Computed values

clean Si(001)-2×1, band of the antisymmetric Si-Cl stretch of Cl bonded to Si (one mode per cell) at the reacting site after the step SiH2Cl2(g) → SiHCl2* + H* (at the two atoms of one dimer (bare Si and bare Ge)), 2.4 nm² cell by rev-vdW-DF2 (remark: the product may have lower forms) => harmonic vibrational wavenumber ν̃ 543 1/cm
(101) surface of α-cristobalite SiO$_{2}$ with 4.9 Q³ silanols/nm², band of the skeletal bend at Hf bonded to three N and two O (mixed with the skeletal bend at N bonded to two C and Hf; torsion of CH3 bonded to N; one mode per cell) at the reacting site after the step O-H* + Hf(NEtMe)4 → O-Hf(NEtMe)3* + HNEtMe, cell area 1.6 nm² by r²SCAN+rVV10 (remark: such values missed their lab check in r2SCAN+rVV10; the product may have lower forms; less sure, as it couples to atoms that were held) => harmonic vibrational wavenumber ν̃ 317 1/cm